Calculated properties

Ti3V3BP2 (space group P-62m) by r2SCAN => enthalpy of formation -0.96 eV per atom